Calculated properties

Formula & Space group & Theory & Density of states within about 0.4 eV of the Fermi level [states/eV per atom] \\
\hline
Au$_{3}$Li & Fmmm & optB88-vdW & 0.236 \\
Al$_{3}$InNPAs$_{2}$ & Amm2 & DFT-PBEsol & 0.177 \\